DFT results

solid Ga(C14H26N3)(Et)2 (C14H26N3 has SMILES CC(C)(C)NCc1ccc(CNC(C)(C)C)[n-]1), molecular crystal, space group P21/c, 4 formula units per primitive cell, hypothetical packing copied from the Al analogue
functional: rev-vdW-DF2
mean Ga-N bond length: 2.093 Å
mean Ga-C bond length: 1.987 Å
shortest intermolecular C-H contact: 2.48 Å
shortest intermolecular H-H contact: 2.12 Å
shortest intermolecular C-C contact: 3.60 Å
shortest intermolecular Ga-C contact: 4.31 Å

solid Ga(iPr-guan)(NMe2)2, P21/c molecular crystal with 4 formula units in the primitive unit cell
functional: rev-vdW-DF2
mean Ga-N bond length: 1.937 Å
shortest intermolecular H-H contact: 2.19 Å
shortest intermolecular C-H contact: 2.80 Å
shortest intermolecular N-H contact: 2.71 Å
shortest intermolecular Ga-C contact: 4.39 Å

solid Ga3(CH4N)3H6 (CH4N has SMILES C[NH-]), molecular crystal, space group Pna21, 4 formula units per primitive cell
functional: rev-vdW-DF2
mean Ga-N bond length: 2.003 Å
shortest intermolecular H-H contact: 1.86 Å
shortest intermolecular N-H contact: 2.78 Å
shortest intermolecular C-H contact: 3.11 Å
shortest intermolecular Ga-Ga contact: 4.33 Å

Ga$_{2}$(NiPr$_{2}$)$_{2}$H$_{4}$(s), molecular solid in C2/c, primitive cell of 2 formula units, assumed to pack like the corresponding aluminum compound
functional: rev-vdW-DF2
mean Ga-N bond length: 2.040 Å
shortest intermolecular H-H contact: 2.27 Å
shortest intermolecular C-H contact: 2.91 Å
shortest intermolecular C-C contact: 3.52 Å
shortest intermolecular Ga-C contact: 4.39 Å